mono-Cl-terminated Si(100)-(2×1) (one Cl bonded to each dimer atom), etch step (*Si)SiCl3 + HCl(g) → *SiH + SiCl4(g) (HCl breaking the last Si-Si back bond; once the site has reacted with 2 Cl2; Ge in place of one of the site's Si neighbours), 1.18 nm² slab cell by HSE06-D3(BJ)//r²SCAN+rVV10 (remark: r2SCAN+rVV10 missed its lab check on barriers; a barrierless path may exist; a higher saddle may lie on the way; a lower path may exist; includes the strain of a crowded layer; other bonds change too; the saddle covers only a later part of the step) -> ΔE‡ relative to the initial state 1.41 eV, energy of the transition state relative to the isolated reactants 0.16 eV
(101) face of α-cristobalite (SiO₂) bearing 4.9 chlorine atoms per square nanometer, reaction Cl* + SiMe3(NMe2) → NMe2* + SiMe3Cl (SiMe3(NMe2) = (dimethylamino)trimethylsilane), in-plane cell area 1.63 nm² by r²SCAN+rVV10 (remark: this method missed its lab check on barriers) -> activation energy from the adsorbed state 1.61 eV, apparent barrier (transition state vs. separated reactants) 1.20 eV